[HSE] cubic ordered Mg0.75Cd0.25Te (P-43m), phosphorus interstitial, ordered alloy (remark: a lower state may be missing; the guest may have taken a host atom's site; spin-orbit coupling matters here, and is left out; a charge may not be stable; the host's gap may be too narrow; this method missed its lab check): trap level E_t − E_v (3+/+) = 0.25 eV, trap depth E_c − E_t (3+/+) = 2.50 eV
[DD-RSH-CAM] cristobalite-like GeSe2 (I-42d), C on Se's site (remark: a charge may not be stable): trap level E_t − E_v (2+/+) = 0.24 eV, trap depth E_c − E_t (2+/+) = 2.61 eV
[HISS] diamond cubic Si (Fd-3m), N on Si's site next to interstitial O, net spin 0 μB at charge +1 and 1 μB at charge 0 (remark: this method missed its lab check): trap level E_t − E_v (+/0) = 0.34 eV, trap depth E_c − E_t (+/0) = 1.08 eV
[dielectric-dependent range-separated hybrid r²SCAN] Nb on W's site beside P on S's site in free-standing monolayer 2H-WS2 (remark: depends on the cell's size; a charge is only barely stable; such values missed their lab check): trap level E_t − E_v (+/0) = 0.12 eV, trap depth E_c − E_t (+/0) = 2.81 eV, vacuum-referenced (+1/0) charge transition level = -6.32 eV
[DD-RSH-CAM] Dy2O3 (Ia-3), Zn on Dy's site, on the 8a site with 6 O neighbours at a mean 2.28 Å (remark: a lower state may be missing; a charge may not be stable; the host's gap may be too wide; this method missed its lab check; 4f levels left out): trap level E_t − E_v (-/3-) = 6.67 eV, trap depth E_c − E_t (-/3-) = 0.06 eV
[r²SCAN+rVV10 on r²SCAN geometries] interstitial Pd in amorphous HfO2, average of the lowest-energy sites of the cells (remark: not checked against measurements; a learned potential made the glass): trap level E_t − E_v (2+/+) = 1.54 eV, trap level E_t − E_v (+/0) = 1.81 eV
[r²SCAN] α-aluminum(III) oxide (R-3c), oxygen-yttrium pair (O_i–Y_Al), lowest-energy structure taken separately for each charge (remark: one charge would lose its carrier to a band; not checked against measurements): trap level E_t − E_v (2+/+) = -0.36 eV, dε(+2/+1)/dP, referenced to the VBM = -15 meV/GPa, pressure coefficient of the (+2/+1) transition level relative to the conduction band, as depth below the CBM = 65 meV/GPa
[HSE] sinoite (disilicon dinitride oxide), boron at the silicon position, net magnetization 1 μB (q = 0), 0 μB (q = -1): trap level E_t − E_v (0/-) = 1.07 eV, trap depth E_c − E_t (0/-) = 5.53 eV
[r²SCAN with HSE06 band edges] fluorite ceric oxide, cadmium at the cerium position (remark: r2SCAN misplaces the host's 4f levels; the host's gap may be too narrow; the carriers probably lie mostly on the host's atoms): trap level E_t − E_v (+/0) = 1.12 eV, trap depth E_c − E_t (+/0) = 2.51 eV, trap level E_t − E_v (0/2-) = 1.12 eV, trap depth E_c − E_t (0/2-) = 2.51 eV
[r²SCAN] rutile tin(IV) oxide, vacant tin site, spin magnetic moments of 0 and 1 μB in charge states 0 and -1, respectively, metastable in charge state 0 (remark: the same atoms are lower as another defect; this method missed its lab check): trap level E_t − E_v (0/-) = 0.50 eV, trap depth E_c − E_t (0/-) = 1.27 eV
[HSE] triclinic ordered GeSe0.75S0.25 (P-1), rhodium at the germanium position, ordered alloy, Wyckoff 2i, site coordination 1 S + 2 Se, d_avg = 2.53 Å (remark: less sure for a partly filled d or f shell; a charge may not be stable): trap level E_t − E_v (2-/3-) = 1.25 eV, trap depth E_c − E_t (2-/3-) = 0.21 eV
[DD-r²SCAN] alpha-quartz SiO2 (P3221), Zr on Si's site next to interstitial O, net spin 1 μB at charge -1 and 0 μB at charge -2, in a metastable form at charge -1: trap level E_t − E_v (-/2-) = 5.98 eV, trap depth E_c − E_t (-/2-) = 4.60 eV
[DD-r²SCAN] o-hafnium(IV) oxide (Pca21), interstitial oxygen, spin magnetic moments of 0 and 1 μB in charge states +2 and +1, respectively, metastable in charge state +1 (remark: one charge is never the lowest (negative U)): trap level E_t − E_v (2+/+) = 2.31 eV, trap depth E_c − E_t (2+/+) = 4.56 eV
[r²SCAN with HSE06 band edges] MgAl2O4 spinel (Fd-3m), Se on O's site (remark: the host's gap may be too narrow): trap level E_t − E_v (2+/+) = 1.65 eV, trap depth E_c − E_t (2+/+) = 5.53 eV, trap level E_t − E_v (+/0) = 2.30 eV, trap depth E_c − E_t (+/0) = 4.88 eV
[DD-RSH-CAM] cubic SrTiO3 (Pm-3m), Se on O's site: trap level E_t − E_v (4+/2+) = 2.07 eV, trap depth E_c − E_t (4+/2+) = 2.20 eV, trap level E_t − E_v (2+/0) = 2.13 eV, trap depth E_c − E_t (2+/0) = 2.14 eV
[HSE] rutile TiO2 (P42/mnm), Co on Ti's site, net spin 1 μB at charge 0 and 2 μB at charge -1, in a metastable form at charge -1 (remark: the same atoms are lower as another defect; depends on the cell's size): trap level E_t − E_v (0/-) = 0.70 eV, trap depth E_c − E_t (0/-) = 2.72 eV
[r²SCAN with HSE06 band edges] alpha-quartz germanium(IV) oxide, palladium interstitial (remark: a lower state may be missing; less sure for a partly filled d or f shell; an unsure finite-size correction; the host's gap may be too narrow): trap level E_t − E_v (3+/2+) = 1.07 eV, trap depth E_c − E_t (3+/2+) = 4.41 eV, trap level E_t − E_v (2+/+) = 1.74 eV, trap depth E_c − E_t (2+/+) = 3.74 eV
[HSE06 + a hydrogenic model with r²SCAN's band mass] orthorhombic ordered Mg0.5Zn0.5O (Pmc21), aluminum at the magnesium position, ordered alloy (remark: the host's gap may be too narrow; this method missed its lab check): trap level E_t − E_v (+/0) = 3.78 eV, trap depth E_c − E_t (+/0) = 0.08 eV
[r²SCAN] wurtzite aluminium nitride (P63mc), arsenic at the nitrogen position, net magnetization 1 μB (q = +3), 2 μB (q = +2) (remark: the spin is unsure; one charge would lose its carrier to a band; this method missed its lab check): trap level E_t − E_v (3+/2+) = -0.37 eV, trap depth E_c − E_t (3+/2+) = 5.27 eV
[G0W0@r²SCAN + r²SCAN relaxation energies] m-zirconium(IV) oxide, tantalum interstitial (remark: a lower state may be missing; spin-orbit coupling matters here, and is left out; less sure for a partly filled d or f shell; a charge may not be stable; the host's gap may be too narrow; not converged with the cell's size; not checked against measurements): trap level E_t − E_v (2+/+) = 4.04 eV
[DD-RSH-CAM] orthorhombic diantimony triselenide (Pnma), aluminum interstitial (remark: a lower state may be missing; this method missed its lab check): trap level E_t − E_v (3+/+) = 0.69 eV, trap depth E_c − E_t (3+/+) = 0.68 eV
[HSE] wurtzite beryllium monoxide, tantalum interstitial (remark: a lower state may be missing; not converged with the cell's size; spin-orbit coupling matters here, and is left out; less sure for a partly filled d or f shell; the host's gap may be too narrow; this method missed its lab check): trap level E_t − E_v (-/2-) = 7.80 eV, trap depth E_c − E_t (-/2-) = 1.77 eV, trap level E_t − E_v (2-/3-) = 8.54 eV, trap depth E_c − E_t (2-/3-) = 1.03 eV, trap level E_t − E_v (3-/5-) = 9.09 eV, trap depth E_c − E_t (3-/5-) = 0.47 eV
[r²SCAN+rVV10 on r²SCAN geometries] interstitial metal atom, Mo, in a-SiN:H with hydrogen concentration of 20 at.%, average of the lowest-energy sites of the cells (remark: not checked against measurements; the glass is a bond-switching model; the guest binds to a flaw of the glass in some cells): trap level E_t − E_v (3+/+) = 0.46 eV
[DD-r²SCAN] wurtzite gallium mononitride (P63mc), vacancy-sulfur pair (Vac_Ga–S_N), lowest-energy structure taken separately for each charge (remark: the spin is unsure; its two charges lie on unlike sites or axes; not checked against measurements): trap level E_t − E_v (+/0) = 1.45 eV, dε(+1/0)/dP, referenced to the VBM = -7 meV/GPa, pressure coefficient of the (+1/0) transition level relative to the conduction band, as depth below the CBM = 44 meV/GPa
[DD-RSH-CAM] cubic scandium sesquioxide (Ia-3), gold at the scandium position, Wyckoff 24d, CN = 6 (O), d_avg = 2.12 Å (remark: spin-orbit coupling matters here, and is left out; less sure for a partly filled d or f shell; the carriers may be the host's own; a charge may not be stable; the host's gap may be too wide): trap level E_t − E_v (2+/+) = 1.61 eV, trap depth E_c − E_t (2+/+) = 5.66 eV
[HSE] Pb2ZrTiO6 (R3m), Re on Zr's site (remark: spin-orbit coupling matters here, and is left out; less sure for a partly filled d or f shell; a charge may not be stable; the host's gap is unsure): trap level E_t − E_v (2+/+) = 2.18 eV, trap depth E_c − E_t (2+/+) = 1.74 eV, trap level E_t − E_v (+/0) = 2.18 eV, trap depth E_c − E_t (+/0) = 1.74 eV, trap level E_t − E_v (0/-) = 3.31 eV, trap depth E_c − E_t (0/-) = 0.61 eV
[DD-RSH-CAM] orthorhombic tritantalum pentanitride (Cmcm), barium at the tantalum position, substitutional on Wyckoff letter c (multiplicity 4), nitrogen coordination number 6, mean neighbour distance 2.08 Å: trap level E_t − E_v (+/3-) = 1.42 eV, trap depth E_c − E_t (+/3-) = 0.89 eV
[HSE] ordered Hf0.5Zr0.5O2 (Pc), strontium-lanthanum pair (Sr_Hf–La_Zr), ordered alloy, lowest-energy configuration for each charge state (remark: not checked against measurements): trap level E_t − E_v (0/-) = 0.79 eV, dε(0/-1)/dP, referenced to the VBM = 2 meV/GPa, pressure coefficient of the (0/-1) transition level relative to the conduction band, as depth below the CBM = 9 meV/GPa
[DD-PBE0 on r²SCAN geometries] interstitial Mo in amorphous GeSe, average of the lowest-energy sites of the cells (remark: not checked against measurements; a learned potential made the glass; an electronic state is unsure): trap level E_t − E_v (3+/2+) = 0.18 eV, trap level E_t − E_v (2+/+) = 0.47 eV, trap level E_t − E_v (+/0) = 0.61 eV
[r²SCAN+rVV10 with HSE06 band edges] 2H-molybdenum(IV) telluride, palladium at the molybdenum position (remark: less sure for a partly filled d or f shell): trap level E_t − E_v (+/0) = 0.51 eV, trap depth E_c − E_t (+/0) = 0.68 eV, trap level E_t − E_v (0/-) = 0.88 eV, trap depth E_c − E_t (0/-) = 0.31 eV
[r²SCAN+rVV10 with HSE06 band edges + a hydrogenic model with r²SCAN's band mass] rock-salt lead monosulfide, bromine at the sulfur position (remark: spin-orbit coupling matters here, and is left out; this method missed its lab check): trap level E_t − E_v (+/0) = 0.80 eV, trap depth E_c − E_t (+/0) = 0.00 eV
[HSE] 2H-tungsten(IV) selenide, vacant selenium site, net magnetization 0 μB (q = 0), 1 μB (q = -1): trap level E_t − E_v (0/-) = 1.13 eV, trap depth E_c − E_t (0/-) = 0.31 eV